Computed values

We ran r2SCAN+U on MnGeTeO6 (P-31c) (at 600 K) and found that its frequency below which heat is carried (50%) is 83 cm-1 and its frequency below which heat is carried (90%) is 254 cm-1. We ran r2SCAN on Nd$_4$Na$_5$Si$_4$O$_{16}$F (I$\bar{4}$) and found that its largest shear thickness coupling k2 is 0.5 %, its largest clamped film e31f is 0.27 C/m² and its largest harvesting figure is 0.56 GPa.